Computed values

DFT (r2SCAN) predicts that Sn2SrCaO6 [Fm-3m] (remark: doubtful) has a hole eff. mass (directional harmonic avg.) of 1.030 m_e.
PBE+D3(BJ) gives Ga3In9Se6TeS5 [P31m] (-2% (0001) biaxial strain) a hole eff. mass (directional harmonic avg.) of 0.273 m_e, a strain energy per atom of 6.466 meV atom⁻¹ and an avg. in-plane stress (+ = tension) of -1.856 GPa.
DFT (PBE) predicts that Zn2MgO3 [Cm] has a hole eff. mass (directional harmonic avg.) of 0.683 m_e.
DFT (PBEsol) predicts that Sc4GaN5 [Immm] has a hole eff. mass (directional harmonic avg.) of 0.405 m_e, a Voigt–Reuss–Hill shear modulus of 143.8 GPa, an E_Hill of 352.0 GPa, a polycrystalline Poisson's ratio ν (Hill average) of 0.224 and a longitudinal wave velocity of the polycrystalline aggregate of 9.090 km/s.
RPBE gives InSc2Y2N5 [R3m] (-2.25% [0001] uniaxial strain, lateral dimensions fixed) a hole eff. mass (directional harmonic avg.) of 0.606 m_e.
PBE+D3(BJ) predicts that GaInP2 [P3m1] has a hole eff. mass (directional harmonic avg.) of 0.181 m_e.
DFT (PBE) predicts that rock-salt calcium sulfide (+0.75% (001) biaxial strain) has a hole eff. mass (directional harmonic avg.) of 0.508 m_e, a strain energy per atom of 0.999 meV atom⁻¹ and an avg. in-plane stress (+ = tension) of 0.987 GPa.
DFT (PBEsol) predicts that HfAl2CaO6 [P4/mmm] (remark: doubtful) has a hole eff. mass (directional harmonic avg.) of 0.790 m_e.
DFT (LDA) predicts that GeSiS2Se2 [C2] (uniaxial strain ε = +1% along [001]) has a hole eff. mass (directional harmonic avg.) of 0.980 m_e, a strain energy per atom of 0.142 meV atom⁻¹ and a uniaxial stress (+ tensile, − compressive) of 0.249 GPa.
DFT (r2SCAN) predicts that AuNaBr2 [R-3m] (0.5 GPa) (remark: doubtful) has a hole eff. mass (directional harmonic avg.) of 1.051 m_e.
DFT (LDA) gives niobium pentoxide [Pmmn] a hole eff. mass (directional harmonic avg.) of 2.144 m_e.
DFT (PBEsol) gives InScN2 [R-3m] a hole eff. mass (directional harmonic avg.) of 0.398 m_e.
DFT (PBE) predicts that AlSc3N4 [Pm] (+3% [100] uniaxial strain, lateral dimensions fixed) has a hole eff. mass (directional harmonic avg.) of 0.470 m_e, a strain energy per atom of 5.762 meV atom⁻¹ and a uniaxial stress (+ tensile, − compressive) of 4.642 GPa.
DFT (PBE) predicts that Pb2ScTaS6 [C2/m] (remark: doubtful) has a hole eff. mass (directional harmonic avg.) of 0.491 m_e.
TPSS gives Y3AlIn2N6 [P31m] a hole eff. mass (directional harmonic avg.) of 2.005 m_e.
DFT (PBEsol) predicts that HfP2S6 [Fdd2] (-0.5% (001) biaxial strain) has a hole eff. mass (directional harmonic avg.) of 1.476 m_e, a strain energy per atom of 0.135 meV atom⁻¹ and an avg. in-plane stress (+ = tension) of -0.083 GPa.